AgAu2Cu2 [C2/c, No. 15] (+0.75% (001) biaxial strain) was studied in PET-OMat-S (machine-learned potential), where its volume equals 15.7 Å³ per atom.